Calculated properties

With PET-OMat-S (machine-learned potential), we obtain for AuSrP (P-6m2, No. 187) a bulk modulus B of 65 GPa.
With N12, we obtain for Al3ScGa2N4P2 (Cm, No. 8) (+2% biaxial strain in the (001) plane) a theoretical band-gap energy of 0.19 eV.
Calculations on ScAgV2O7 (C2) (-2.4% uniaxial strain along [100], other dimensions held) with r2SCAN yield a theoretical direct band gap of 2.140 eV.
With PBEsol, we obtain for CdLa2MnO6 (R3) (R3 order with 57% unlike pairs) a theoretical band-gap energy of 1.76 eV.
Calculations on Pt3CoCa2 (R-3m, No. 166) with PBEsol (remark: not the ground state) yield a min. optical phonon freq. at Γ (imag. as negative) of 80.80 cm-1.
With HSE06, we obtain for Ga2S2Te (I41md, No. 109) (-0.5% uniaxial strain along [100]) (remark: doubtful) a harmonic mean of the directional hole effective masses of 1.663 m0.
With HSE06, we obtain for Ga2SbAs (P-6m2, No. 187) (on the lattice of Al2SbAs) a density of states within about 0.4 eV of the Fermi energy of 0.324 states/eV per atom.
With MACE-MPA-0 (machine-learned potential), we obtain for Ni3Rh (Pmmn, No. 59) a min. optical phonon freq. at Γ (imag. as negative) of 113.6 cm-1.